Computed values

| compound | symmetry | theory | electron density-of-states effective mass [m_0] | 300 K effective density of conduction-band states NC [cm^-3] | energy offset of the second conduction band from the first [eV] | effective mass of holes [m_0] | mh* (DOS) [m_0] | valence-band effective DOS at 300 K [cm^-3] |
|---|---|---|---|---|---|---|---|---|
| IrSbSe | Pca2_1 | r2SCAN | 0.68 | 1.4e+19 | 0.45 | 0.50 | 1.7 | 5.7e+19 |